Calculated properties

Task: estimate the EAM (force field) result for trigonal NiCu3Ag2 [P-3m1].
Answer: volume per atom 14 Å³ per atom